{"compound": "HBr-adsorbed β-Si₃N₄(101̄0) (1.5 molecules/nm², initially bare)", "system": "reaction HBr(g) → HBr(surface, split or whole), lateral cell area of 1.32 nm²", "method": "HSE06//r2SCAN+rVV10", "remark": "not checked against measurements; a rebuilt layer, which a real surface needn't reach", "average reaction energy from zero to this coverage [eV]": -4.16, "mean energy change of the reaction on going from 0.8 nm⁻² to this coverage [eV]": -4.28}
{"compound": "amorphous multicomponent oxide with In, Ga and Zn cations in a mole ratio of 3:1:2", "system": "nearest metal to an H on metal at an O vacancy holding two H (charge 0)", "method": "HSE06 on r2SCAN geometries", "remark": "such values missed their lab check; a learned potential made the glass; some sites include a lasting rearrangement of the glass", "average absolute value of e²qQ/h (C_Q) for ⁶⁷Zn at 5 such sites occupied by zinc [MHz]": 23.2, "5-site minimum of the magnitude of C_Q = eQV_zz/h for Zn-67 where the atom in question is Zn [MHz]": 11.0, "largest absolute ⁶⁷Zn NQCC (C_Q) of 5 sites with Zn in that position [MHz]": 36.4, "1σ width of the distribution of zinc-67 quadrupolar coupling (C_Q) magnitudes over 5 Zn sites [MHz]": 9.7}
{"compound": "amorphous ternary oxide containing indium and zinc in a mole ratio of 1 to 2", "system": "O atom (bonded to 2 In and 2 Zn; 2.63 Å from the defect) at an O vacancy holding two H (charge 0; as two H on metals; the missing O was bonded to 2 In and 2 Zn; nearest metals Zn at 1.9 Å, In at 2.4 Å, Zn at 2.6 Å, In at 2.8 Å and Zn at 3.0 Å)", "method": "LAK on r2SCAN geometries", "remark": "such values missed their lab check; a learned potential made the glass", "nuclear quadrupole coupling constant C_Q of ¹⁷O [MHz]": -2.06}
{"compound": "Al(CH₂CHCH₂)(C₂H₅)* → Al(CH₂CHCH₂)* + C₂H₅* on Al-terminated NiAl(100)", "method": "RPBE//rev-vdW-DF2", "remark": "the barrier may be far too high, as the path may not begin at the reactant's lowest pose", "forward activation barrier from the adsorbed reactant [eV]": 1.26}
{"compound": "amorphous-phase AlOF", "system": "ligand transfer F* + Ga(CH3)3 → CH3* + GaF(CH3)2, which hands CH3 to a top Al atom (originally bonded to 4 F and 2 O), lateral cell area of 1.39 nm²", "method": "RPBE//r2SCAN+rVV10", "remark": "not checked against measurements; one site of one small amorphous model; the starting site has a lower form", "energy of the lowest-energy bound state located relative to the separated reactants [eV]": -0.73}
{"compound": "gaseous Cd(OH)2", "system": "name: dihydroxocadmium", "method": "binary-encounter-Bethe (BEB) theory on G0W0 levels//ωB97X-D3(BJ)", "remark": "this method missed its lab check", "peak total electron-impact ionisation cross-section [Å²]": 8.89}
{"compound": "amorphous InGaZnO4 with 6.9 OH per nm²", "system": "band of the torsion of OH bonded to Ga (one mode per cell) at the reacting site before the step O-H* + MoO2Cl2 → O-MoO2Cl* + HCl, 1.2 nm² cell", "method": "DFT (PBEsol)", "remark": "not checked against measurements; one small patch, and a learned potential made the glass", "out-of-plane IR intensity per cell [km/mol]": 0.2}
{"compound": "monoclinic HfO₂", "system": "nearest-neighbor S_O–V_O pair, at O sites with 3 Hf neighbors (average 2.08 Å) and 3 Hf neighbors (average 2.08 Å), spin moment 0 μB in the 0 charge state and 1 μB in the -1 charge state, with the 0 charge state in a metastable structure", "method": "HISS", "remark": "one charge is never the lowest (negative U); the host also self-traps holes; such values missed their lab check", "vertical PL energy, valence band hole captured by the defect at q = -1 [eV]": 5.11}
{"compound": "one F atom + pristine monolayer graphene (free-standing)", "method": "RPBE-D3(0) on r2SCAN+rVV10 geometries", "remark": "r2SCAN+rVV10 missed the one such barrier measured; bonds of the sheet break open; partly strain, at r2SCAN+rVV10's lattice constant", "E(TS) − E(sheet) − E(free atom) for passage through the sheet [eV]": 7.59, "energy at the through-sheet transition state with respect to half a F₂ molecule [eV]": 8.57}
{"compound": "EtSH adsorbed on α-cristobalite SiO2(101) with 4.9 Si-H per nm²", "system": "molecularly adsorbed at 0.61 per nm²", "method": "HSE06-D3//r2SCAN+rVV10", "remark": "not checked against measurements", "E_slab+ads − E_slab − E_ads,free [eV]": -0.37}
{"compound": "Ni₂Al₃", "space_group": "P3̄m1, No. 164", "system": "Zr diffusion by exchange with a vacancy, substituting for Al, as a complex with a vacant Al site", "method": "PBEsol on r2SCAN geometries", "remark": "not checked against measurements; the host rearranges differently round the pair and the lone vacancy; in the lowest pair an atom of Ni has filled the Al vacancy and left its own site empty", "impurity–vacancy binding energy (positive if attractive) [eV]": 1.06}
{"compound": "an O vacancy near the interface of amorphous HfO2 on amorphous SiO2 (model 2)", "system": "1.0 Å into the amorphous HfO2 from interface 1", "method": "hybrid DFT (HSE06)", "remark": "one site in one model; a lower structure may be missing; this method missed its lab check", "Et − Ev (+2/+1), a-HfO₂ [eV]": 3.80}